At the HSE06-D3(BJ)//r2SCAN+rVV10 with a ωB97M-V cluster correction level, the etch step (*O)2SiF2 + HF(g) + H2O(g) → (*O)SiF3 + *OH + H2O(g) (HF breaking the Si-O back bond, with H2O as the proton's relay) on a-SiO₂ with 4.1 F atoms/nm² (reacting Si: initial d(Si-F) = 1.56, 1.58 Å, d(Si-O) = 1.60, 1.61 Å, 1.61 Å bond broken, 1.45 nm² supercell) (remark: not checked against measurements; one patch of a glass that a learned potential made; one site of one small amorphous model; the surface is metastable, as it has a lower form) shows a coadsorption energy E_coads of both reactant molecules (negative = bound) of -0.89 eV, an E(separated products) − E(separated reactants) of -0.34 eV, a ΔE_rxn from isolated reactants to adsorbed products (before desorption) of -0.89 eV and an energy required to desorb the volatile reaction product of 0.55 eV.
At the RPBE//r2SCAN+rVV10 level, the etch step (*Si)SiF3 + HF(g) + NH3(g) → *SiH + NH3(g) + SiF4(g) (HF breaking the last Si-Si back bond, with NH3 as the proton's relay; once the site has reacted with 2 HF) on Si(100)-(2×1), with one H on each dimer atom (1.18 nm² cell) (remark: not checked against measurements) shows a coadsorption energy of the two molecules before reaction (negative = bound) of -0.46 eV, an E_rxn, isolated reactants to isolated products of -1.81 eV, an energy of reaction from the isolated reactants to the adsorbed products, without desorption of -1.44 eV and a combined desorption energy of the two gas-phase products of -0.37 eV.
At the HSE06-D3(BJ)//r2SCAN+rVV10 level, the etch step *Ga + *NH + HCl(g) + H2O(g) → *Ga-Cl + *NH-H + H2O(g) (HCl splitting its H-Cl bond over Ga and NH, with H2O as the proton's relay) on GaN(10-10), with one OH on each top Ga and one H on each top N (0.99 nm² cell) (remark: not checked against measurements) shows a coadsorption energy E_coads of both reactant molecules (negative = bound) of -1.02 eV, an E(separated products) − E(separated reactants) of 0.88 eV, a ΔE_rxn from isolated reactants to adsorbed products (before desorption) of 0.42 eV and an energy required to desorb the volatile reaction product of 0.45 eV.
At the rev-vdW-DF2//r2SCAN+rVV10 level, the reaction N-SiH3* + NH3 + NH3 → N-SiH2(NH2)* + H2 + NH3 (co-reactant's ligand exchange; following N-H* + SiH3(NiPr2) → N-SiH3* + HNiPr2; the grafted Si is bonded to one NH of the surface) on β-Si₃N₄(0001) bearing 6.0 NH₂ groups and 6.0 NH groups per nm² (surface cell area 1.50 nm²) (remark: not checked against measurements) shows a coadsorption energy of the two molecules prior to reaction (negative when bound) of -0.66 eV, an energy of reaction between isolated reactants and isolated products of -0.47 eV, an energy of reaction from isolated reactants to adsorbed products, before any product desorbs of -0.86 eV and an E_des (both gaseous products together) of 0.39 eV.
According to HSE06-D3(BJ)//r2SCAN+rVV10 with a ωB97M-V cluster correction, the etch step (*Ge)2(*GeH)GeF + HF(g) + NH3(g) → (*Ge)2GeF2 + *GeH2 + NH3(g) (HF breaking the Ge-Ge dimer bond, with NH3 as the proton's relay) on (2×1)-reconstructed Ge(100) surface with each dimer atom capped by a single H (1.28 nm² supercell) (remark: not checked against measurements) has a coadsorption energy E_coads of both reactant molecules (negative = bound) of -0.97 eV, an E(separated products) − E(separated reactants) of -0.65 eV, a ΔE_rxn from isolated reactants to adsorbed products (before desorption) of -0.91 eV and an energy required to desorb the volatile reaction product of 0.26 eV.
At the HSE06-D3(BJ)//r2SCAN+rVV10 level, the reaction N-AlMe(OiPr)* + NH3 + NH3 → N-Al(NH2)(OiPr)* + CH4 + NH3 (co-reactant's ligand exchange; following N-H* + AlMe2(OiPr) → N-AlMe(OiPr)* + CH4; the grafted Al is bonded to one N and one NH2 of the surface) on AlN(101̄0) with adsorbed NH₂ (one per top Al) and H (one per top N) (surface cell area 0.93 nm²) (remark: not checked against measurements) shows a coadsorption energy of the two molecules prior to reaction (negative when bound) of -0.91 eV, an energy of reaction between isolated reactants and isolated products of -0.15 eV, a reaction energy at the most stable site found, from separated reactants to separated products of -1.05 eV, an energy of reaction from isolated reactants to adsorbed products, before any product desorbs of -0.86 eV and an E_des (both gaseous products together) of 0.71 eV.
At the RPBE//r2SCAN+rVV10 level, the etch step *Ga + *OH + HF(g) + H2O(g) → *Ga-F + H2O(g) + H2O(g) (HF turning OH into H2O, with H2O as the proton's relay, with its F going to Ga) on amorphous InGaZnO4 with 6.9 OH per nm² (1.16 nm² cell) (remark: not checked against measurements; one patch of a glass that a learned potential made; the surface is metastable, as it has a lower form) shows a coadsorption energy of the two molecules before reaction (negative = bound) of -1.11 eV, an E_rxn, isolated reactants to isolated products of -0.53 eV, a reaction energy from the separated reactants to the separated products, at the best site found of -0.43 eV, an energy of reaction from the isolated reactants to the adsorbed products, without desorption of -0.72 eV and a combined desorption energy of the two gas-phase products of 0.19 eV.
According to ωB97M-V//r2SCAN+rVV10, the etch step *InF4 + *O + HF(g) + HF(g) → *InF4-F + *O-H + HF(g) (HF splitting its H-F bond over InF4 and O, with a second HF as the proton's relay) on fluorine-terminated bixbyite-type In₂O₃(111) with a F surface density of 10.1 nm⁻² (surface unit cell of 1.78 nm²) (remark: not checked against measurements; other bonds change too; the surface has many forms, and lower ones may exist) has a coadsorption energy of the two molecules before reaction (negative = bound) of -1.96 eV.